Simulation summary

Q: What does PBE+D3(BJ) give for cristobalite-like boron phosphate?
A: The elastic stiffness coefficient c33 is 174.8 GPa, the elastic stiffness coefficient c44 is 77.43 GPa, the Poisson's ratio νH in the Hill approximation is 0.135, the polycrystalline P-wave velocity is 7.439 km s⁻¹, the shear sound speed (polycrystalline) is 4.830 km s⁻¹ and the ΘD (elastic) is 720.5 K.

Task: estimate the DFT-PBEsol result for Cd2SeS (space group P-4m2).
Answer: elastic stiffness coefficient c33 68.54 GPa, elastic stiffness coefficient c44 23.49 GPa, Poisson's ratio νH in the Hill approximation 0.369, polycrystalline P-wave velocity 3.853 km s⁻¹, shear sound speed (polycrystalline) 1.756 km s⁻¹ and ΘD (elastic) 197.8 K

Task: estimate the AM05 result for BaKI2Br (space group #123).
Answer: elastic stiffness coefficient c33 38.66 GPa, elastic stiffness coefficient c44 1.28 GPa and Poisson's ratio νH in the Hill approximation 0.346

Q: What does DFT-PBEsol give for the indium gallium phosphide InGa3P4 (space group #115)?
A: The elastic stiffness coefficient c33 is 124.0 GPa, the elastic stiffness coefficient c44 is 58.68 GPa, the Poisson's ratio νH in the Hill approximation is 0.257, the Vickers hardness (empirical model) is 6.977 GPa, the polycrystalline P-wave velocity is 5.694 km s⁻¹ and the shear sound speed (polycrystalline) is 3.257 km s⁻¹.

Q: What does rev-vdW-DF2 give for TiSiC2 (space group #187)?
A: The elastic stiffness coefficient c33 is 182.4 GPa, the elastic stiffness coefficient c44 is 80.18 GPa and the Poisson's ratio νH in the Hill approximation is 0.355.

Q: What does PBE+D3(BJ) give for wurtzite aluminum nitride?
A: The elastic stiffness coefficient c33 is 360.4 GPa, the elastic stiffness coefficient c44 is 113.6 GPa, the Poisson's ratio νH in the Hill approximation is 0.248, the Vickers hardness (empirical model) is 18.46 GPa, the polycrystalline P-wave velocity is 10.57 km s⁻¹ and the shear sound speed (polycrystalline) is 6.119 km s⁻¹.
As measured, AlN (P63mc) has a C33 of 389 GPa, a C44 of 118 GPa (hexagonal, single crystal, 298 K), a Poisson's ratio of 0.25 (ceramic, 298 K), a Vickers hardness of 1225 kgf/mm², or 12.01 GPa (hexagonal), a longitudinal speed of sound of 10570 m/s, or 10.57 km/s and a transverse speed of sound of 6333 m/s (wurtzite).

Task: estimate the DFT (r2SCAN) result for ε-dititanium nitride.
Answer: elastic stiffness coefficient c33 465.0 GPa, elastic stiffness coefficient c44 153.2 GPa, Poisson's ratio νH in the Hill approximation 0.263, polycrystalline P-wave velocity 8.752 km s⁻¹, shear sound speed (polycrystalline) 4.961 km s⁻¹ and ΘD (elastic) 712.0 K

Task: estimate the DFT-PBEsol result for silver aluminum telluride (space group #122).
Answer: elastic stiffness coefficient c33 63.58 GPa, elastic stiffness coefficient c44 24.11 GPa, Poisson's ratio νH in the Hill approximation 0.343, polycrystalline P-wave velocity 3.701 km s⁻¹, shear sound speed (polycrystalline) 1.810 km s⁻¹ and ΘD (elastic) 195.3 K

Task: estimate the AM05 result for molybdenum dinitride (space group #194).
Answer: elastic stiffness coefficient c33 985.3 GPa, elastic stiffness coefficient c44 220.4 GPa, Poisson's ratio νH in the Hill approximation 0.242, polycrystalline P-wave velocity 9.333 km s⁻¹, shear sound speed (polycrystalline) 5.442 km s⁻¹ and ΘD (elastic) 853.5 K

Task: estimate the DFT-PBEsol result for BaCa2F6 (space group P-3m1).
Answer: elastic stiffness coefficient c33 121.5 GPa and elastic stiffness coefficient c44 39.30 GPa

Task: estimate the AM05 result for wurtzite cadmium sulphide.
Answer: elastic stiffness coefficient c33 93.98 GPa, elastic stiffness coefficient c44 16.04 GPa, Poisson's ratio νH in the Hill approximation 0.358, polycrystalline P-wave velocity 4.174 km s⁻¹, shear sound speed (polycrystalline) 1.964 km s⁻¹ and ΘD (elastic) 224.9 K
Experimentally, CdS (P63mc) has a C33 of 93.8 GPa (wurtzite, 300 K), a C44 of 15 GPa (greenockite, 298 K), a Poisson's ratio of 0.38 (hexagonal, polycrystal, 293 K), a longitudinal speed of sound of 4.5 km/s (300 K), a transverse speed of sound of 1.8 km/s (300 K) and a Debye temperature of 215 K (wurtzite, calorimetric, low-temperature limit).

Task: estimate the r²SCAN+rVV10 result for W3MoTe8 (space group P-6m2).
Answer: elastic stiffness coefficient c33 44.13 GPa, elastic stiffness coefficient c44 18.85 GPa and Poisson's ratio νH in the Hill approximation 0.187

Task: estimate the GFN1-xTB (tight binding) result for W3HfS8 (space group P-6m2).
Answer: elastic stiffness coefficient c33 76.86 GPa and elastic stiffness coefficient c44 10.12 GPa

Task: estimate the PBE+D3(BJ) result for CdCl2 (space group R-3m).
Answer: elastic stiffness coefficient c33 22.78 GPa, elastic stiffness coefficient c44 6.19 GPa and Poisson's ratio νH in the Hill approximation 0.297

Q: What does PBE+D3(BJ) give for the magnesium tin oxide MgSnO2 (space group #107)?
A: The elastic stiffness coefficient c33 is 88.83 GPa, the elastic stiffness coefficient c44 is 13.11 GPa and the Poisson's ratio νH in the Hill approximation is 0.354.

Q: What does rVV10 give for 1T-tantalum diselenide (space group #164)?
A: The elastic stiffness coefficient c33 is 52.49 GPa and the elastic stiffness coefficient c44 is 13.99 GPa.